According to r2SCAN, Ba6Sc2Te3O18 [Immm] has a shear modulus of 73 GPa and a Young's modulus of 182 GPa.

According to r2SCAN, a Cu2HgSiTeS3(11-1) slab [#8] (remark: may be polar) has a surface energy of 0.41 J/m².

According to r2SCAN, a dilute Cu solute in Co2TiGa [Fm-3m] has a heat of solution of Cu of 0.17 eV, a heat of solution of Cu at saturation of 0.17 eV, a change of volume by one atom of Cu of -2.1 Å³ and an excess of the heat at saturation over that from the element of 0.00 eV.

At the r2SCAN level, a CoPt2Zn(111) slab [#123] shows an adsorption energy of whole O2 in r2SCAN of -1.24 eV.

According to r2SCAN+rVV10, a Cs2Rb2PdTe2Cl2(130) slab [#65] has a surface energy of 0.39 J/m².

At the r2SCAN level, Ti3CrC4 [#194] shows a density of 5.26 g/cm³, an energy above competing phases of 18 meV/atom, a cohesive energy of 6.72 eV/atom and a states at Fermi level of 0.08 per eV per atom.

According to r2SCAN+U+rVV10, MnAlReO7 [P-3] has a volume of 11.3 Å³ per atom.

At the r2SCAN+rVV10 level, In2ThSe3 [#12] shows a net moment of 0.00 μB per atom.

According to r2SCAN, a Na3PtAg2Sn3(100) slab [#36] has a surface energy of 0.57 J/m².

According to r2SCAN, TiCu2Ga7 [#139] has a theoretical band gap of 0.00 eV.

According to HSE06, NiMo2O7 [#2] has a theoretical band gap of 3.63 eV.

According to HSE06, LiCuSiS3 [#9] has a theoretical band gap of 3.15 eV.